{"formula": "Sr4HfP4", "sg": "P-43n", "xc": "HSE06", "theoretical band gap [eV]": 2.2}
{"formula": "YbSb2S4", "sg": "Pnma", "xc": "r2SCAN", "bulk modulus [GPa]": 29}